crystal, space group, experiment, method, remark, result
Mn₃Cu₄P₃, "Cmcm, orthorhombic", -, r2SCAN+rVV10, -, ΔE_f -0.35 eV atom⁻¹
MoClF₂, "I4₁/amd, tetragonal", -, a study of an altermagnet's splitting in HSE06 (with r2SCAN+U's k-mesh correction), -, mean altermagnetic spin-splitting energy calculated with the HSE06 hybrid functional 0.086 eV
Tl₃Mo₂Cl₉, "R3m, rhombohedral", -, r2SCAN+rVV10, -, maximum local magnetic moment 1.65 Bohr magnetons; magnetic polarization J 0.00 T
defect chalcopyrite cadmium indium selenide, -, density = 5.54 g/cm³ (β), r2SCAN+rVV10, -, calculated density 5.46 g/cc; energy above the convex hull of competing phases -25 meV per atom; cohesion energy 3.20 eV atom⁻¹
potassium manganese chloride (KMnCl₃), "R-3c, rhombohedral", "KMnCl3 (phase not stated): formation enthalpy = -223.4 kcal/mol, or -1.938 eV/atom (298 K, solution calorimetry)", r2SCAN+U, -, ΔE_f -1.90 eV atom⁻¹
Cs₂Sn₄Se₉, "C2, monoclinic", -, HSE06, -, computed energy gap 2.08 eV
SbBO3, P21/c, -, r2SCAN, -, calculated density 4.17 g/cc; energy above the convex hull of competing phases 47 meV per atom; cohesion energy 5.40 eV atom⁻¹
RaSrI₄, "I4₁/amd, tetragonal", -, HSEsol, -, computed minimum direct band gap 4.15 eV; calculated density 5.06 g/cc; energy above the convex hull of competing phases 31 meV per atom
CaNi₃Si₂, "P6/mmm, hexagonal", -, r2SCAN, -, calculated density 5.46 g/cc; cohesion energy 4.82 eV atom⁻¹; total density of states (TDOS) at E_F 0.66 per eV per atom
MgP₂, "P2₁/c, monoclinic", -, r2SCAN, -, net magnetization 0.00 μB/atom
CsAgTe, "I4/mmm, tetragonal", -, r2SCAN, -, ΔE_f -0.68 eV atom⁻¹
perovskite cesium calcium hydride, -, -, r2SCAN, -, net magnetization 0.00 μB/atom
Na₂AuTl, "P6₃/mmc, hexagonal", -, r2SCAN, -, ΔE_f -0.26 eV atom⁻¹
BaCrTeO6, Cc, -, r2SCAN+U, -, calculated density 5.16 g/cc; energy above the convex hull of competing phases 20 meV per atom
RbAu₂, "P6/mmm, hexagonal", -, r2SCAN, -, net magnetization 0.00 μB/atom
MnMo₂O₇, "P4₂/m, tetragonal", -, PBE, -, calculated density 1.61 g/cc; energy above the convex hull of competing phases 53 meV per atom; cohesion energy 5.70 eV atom⁻¹
Cs₂NaGaH₆, "Fm-3m, cubic", -, G0W0 with the Bethe-Salpeter equation (from r2SCAN), "estimated for the indirect exciton, with the direct one at 3.21 eV", computed optical bandgap at the G0W0/BSE level 2.75 eV
MgNiSi2O6, C2/c, -, r2SCAN+U, -, atomic volume 10.0 Å3/atom
Hg₂Ti₄N₃, "P-3m1, trigonal", -, r2SCAN, -, shear elastic modulus 65.5 GPa; modulus of elasticity 174 GPa
KInI₄, "I-4, tetragonal", -, r2SCAN, -, calculated density 3.67 g/cc; energy above the convex hull of competing phases 30 meV per atom; cohesion energy 2.38 eV atom⁻¹
Ca₅Ge₃H, "I4/mcm, tetragonal", -, PBE, -, computed energy gap 0.00 eV
LiAgBa₂Br₆, "C2/m, monoclinic", -, BEEF-vdW, -, calculated density 4.55 g/cc
BaAlO2I, C2221, -, r2SCAN+rVV10, -, compression modulus 36 GPa
TlCa₂IrO₆, "C2/m, monoclinic", -, r2SCAN, -, calculated density 7.55 g/cc; energy above the convex hull of competing phases 70 meV per atom; cohesion energy 4.84 eV atom⁻¹
SrCa2P2, P-3m1, -, r2SCANh, -, computed minimum direct band gap 2.82 eV; calculated density 2.66 g/cc; energy above the convex hull of competing phases -44 meV per atom
RbZn₄SbAs₂, "R-3m, rhombohedral", -, r2SCAN, -, net magnetization 0.00 μB/atom
MgBe₂F₆, "C2, monoclinic", -, HSE06, -, ΔE_f -3.47 eV atom⁻¹
KNa₂Tl, "Fm-3m, cubic", -, r2SCAN, -, calculated density 3.51 g/cc; energy above the convex hull of competing phases 62 meV per atom; cohesion energy 1.32 eV atom⁻¹; total density of states (TDOS) at E_F 0.83 per eV per atom
RbLuHfO4, P2/m, -, HSEsol, -, ΔE_f -3.19 eV atom⁻¹
EuAuGe, "Imm2, orthorhombic", -, r2SCAN, -, shear elastic modulus 39 GPa; modulus of elasticity 100 GPa
ordered Na₀.₈Li₀.₂I₀.₂Br₀.₈, "Cmc2₁, orthorhombic", -, PBE, -, ΔE_f -1.50 eV atom⁻¹
Rb₆Pd₂Pt, "P-3m1, trigonal", -, PBE, -, ΔE_f 0.08 eV atom⁻¹